DFT-r2SCAN gives GaIn3N4 (Cm) an electron band mass of 0.06 mₑ. r2SCAN+rVV10 predicts that C13H8O3S (C2/c) has an electron band mass of 2.90 mₑ. DFT-r2SCAN gives N3PrW (R3c) an electron band mass of 1.10 mₑ. DFT-r2SCAN gives BaPdF5 (C2/c) an electron band mass of 0.93 mₑ. r2SCAN+U+rVV10 predicts that (VO)2(SeO3)2·5H2O (C2/c) has an electron band mass of 21.00 mₑ. r2SCAN+rVV10 gives Cs2MnZrS4 (Fddd) an electron band mass of 2.80 mₑ. r2SCAN+U predicts that CeF6Ti (Immm) has an electron band mass of 10.00 mₑ. r2SCAN+U+rVV10 predicts that F19O5V6 (P1) has an electron band mass of 9.30 mₑ. DFT-r2SCAN gives Cu2MnSiSe4 (I-42m) an electron band mass of 0.40 mₑ. DFT-r2SCAN predicts that N2O6Tl (P1) has an electron band mass of 3.10 mₑ. r2SCAN+rVV10 predicts that Cl7GaGe3 (C2/m) has an electron band mass of 0.64 mₑ. r2SCAN+rVV10 gives CeP2Se6 (P4_2/m) an electron band mass of 32.00 mₑ. DFT-r2SCAN predicts that B2C4Ca9Cl8 (Cmcm) has an electron band mass of 0.89 mₑ. r2SCAN+U predicts that Zn2FeTaO6 (P21/m) has an electron band mass of 11.00 mₑ. DFT-r2SCAN predicts that F6MgNa4 (R-3c) has an electron band mass of 0.58 mₑ. DFT-r2SCAN gives NaNi2S3 (P-3m1) an electron band mass of 0.58 mₑ.